[SCAN] InAlTe3 in R-3: calculated electronic band gap = 0.0 eV